The neutral Co vacancy in CoGeTe (Pbca, No. 61) (24-atom cell) was studied in DFT (PBEsol) (remark: doubtful), where its total spin moment m_s of the cell equals 0.448 Bohr magnetons and its maximum local spin moment equals 0.063 Bohr magnetons.

Au substituting for Mg (site 2 of 2) in Mg2ZnWO6 (R3) (1 in 8) was studied in DFT (PBEsol), where its total spin moment m_s of the cell equals 1 Bohr magnetons and its maximum local spin moment equals 0.463 Bohr magnetons.

Within DFT (r2SCAN), In substituting for Ge in Ca2GeO4 (Fddd) (1 in 4) is found to have a total spin moment m_s of the cell of 1 Bohr magnetons and a maximum local spin moment of 0.196 Bohr magnetons.

A neutral Li interstitial in Zr3GeO8 (I-42m) (24-atom cell) was studied in DFT (PBEsol) (remark: doubtful: the moment doesn't fit the electron count, so bands are partly filled on this k-mesh), where its total spin moment m_s of the cell equals 0.827 Bohr magnetons and its maximum local spin moment equals 0.088 Bohr magnetons.

Within DFT (PBEsol), a Pb atom occupying a Na lattice site in NaVO2F2 (P21, No. 4) (1 in 4) is found to have a total spin moment m_s of the cell of 1 Bohr magnetons and a maximum local spin moment of 0.281 Bohr magnetons.

Within TPSS, the neutral As vacancy (site 4 of 4) in ordered AlP0.5As0.5 (R3m, No. 160) (48-atom cell) is found to have a total spin moment m_s of the cell of 0.996 Bohr magnetons and a maximum local spin moment of 0.074 Bohr magnetons.

An Al atom occupying a Ge lattice site in Ba2ZrGeO6 (Fm-3m, No. 225) (1 in 4) was studied in TM (remark: doubtful), where its total spin moment m_s of the cell equals 0.325 Bohr magnetons and its maximum local spin moment equals 0.026 Bohr magnetons.

Within r²SCAN+rVV10, a Ti atom occupying an Y lattice site (site 1 of 2) in La3YO6 (R-3, No. 148) (1 in 4) is found to have a total spin moment m_s of the cell of 1 Bohr magnetons and a maximum local spin moment of 0.654 Bohr magnetons.